Calculated properties

With r2SCAN+U, we obtain for Mn2AsO2(PO4) [Pnma] a theoretical bandgap of 2.76 eV.